Computed values

Within PBEsol, monoclinic AgW4Ta3 [Pm] is found to have a calculated E_gap of 0.00 eV.